DFT results

Crystal & Space group & Case & Functional & Result \\
\hline
H$_4$PbNCl$_3$ & R3 & 8 GPa & r²SCAN & lowest zone-center optical phonon frequency (negative if imaginary) 32.40 cm-1; ε$_∞$ (isotropic average) 3.811; static refractive index n(0) averaged over directions 1.952 \\
BaMg2O3 & Immm & +1.6% biaxial strain in the (100) plane & PBEsol & calculated band gap 3.09 eV \\
FeNi$_{10}$Pt & C2/m & - & r²SCAN & unit-cell parameter a 7.106 Å; lattice constant b 7.098 Å; cell length c 5.581 Å; ρ 10.43 g/cc; mean NN distance 2.466 Å; β (conventional cell) 108.6 deg \\
Rb4Al3GaSi2Ge2 & Imm2 & - & PBEsol & enthalpy of formation -0.07 eV atom⁻¹ \\